Compound & Symmetry & System & Method & Remark & Highest-frequency Γ mode without LO–TO splitting [1/cm] \\
\hline
Au$_{3}$Cu & I4/mmm & +1.2% biaxial strain in the (100) plane & r2SCAN & without LO-TO splitting & 153 \\
HgZn$_{3}$S$_{2}$Se$_{2}$ & Pm & +1% uniaxial strain along [100] & MACE-MPA-0 (machine-learned potential) & without LO-TO splitting & 289 \\
AcGaF6 & R-3m & at 8 GPa & HSE06 & without LO-TO splitting & 625 \\
ZnCd$_{4}$S$_{2}$Se$_{3}$ & R3m & +1% biaxial strain in the (0001) plane & HSE06 & without LO-TO splitting & 293 \\
Hf2NbC3 & P-3m1 & +1.6% uniaxial strain along [0001] & PBEsol & without LO-TO splitting & 636 \\
ZrPdGeSi & Pmn2$_{1}$ & - & r2SCAN & without LO-TO splitting & 308 \\
Mg$_{6}$Ir$_{2}$Cu & P$\bar{3}$m1 & - & HSE06 & without LO-TO splitting & 342 \\
ZrHf$_{2}$SSe$_{5}$ & P3m1 & -1.5% uniaxial strain along [11-20], other dimensions held & rVV10 & without LO-TO splitting & 305 \\